Simulation summary

| Compound | Symmetry | Functional | Remark | Polycrystalline transverse sound velocity [km/s] | Debye temperature from elastic constants [K] |
|---|---|---|---|---|---|
| Lu4N2O3 | C2/m, no. 12 | GGA-PBEsol | - | 2.608 | 356.7 |
| SrHfCoAs2 | I-4m2, no. 119 | GGA-PBEsol | - | 1.946 | 236.5 |
| Mg4STe2Se | Pm, no. 6 | HISS | - | 2.225 | 242.9 |
| BGe2P | I-42d | GGA-PBEsol | - | 4.203 | 540.7 |
| TiVRu2 | P4/mmm | PET-OMAD-S (machine-learned potential) | - | 3.210 | 448.3 |
| Y3Fe2Hg | P4/mmm, no. 123 | r²SCAN | not the ground state; doubtful: it relaxed to a cell whose proportions differ from the given one's by over 8% | 2.084 | 244.7 |
| Sc6SiGe2Se3 | C2/m, no. 12 | PET-OMat-S (machine-learned potential) | - | 3.051 | 366.4 |
| Ta3Cu | Cmmm | GGA-PBEsol | - | 2.009 | 266.0 |
| Ga3Al5As4P4 | R3m, no. 160 | GGA-PBEsol | - | 3.460 | 411.6 |
| In2Al5As5P2 | R3m, no. 160 | GGA-PBEsol | - | 3.009 | 348.3 |
| Ge7C | Pmm2, no. 25 | GGA-PBEsol | - | 3.179 | 388.0 |
| CaCoMnGe2 | I-4m2, no. 119 | GGA-PBEsol | - | 3.017 | 394.9 |